DFT results

Calculations on CsVOBrCl3 (P1, #1) (-1% biaxial strain parallel to (100)) with r²SCAN (remark: without LO-TO splitting) yield a highest zone-center phonon frequency of 1063 cm⁻¹.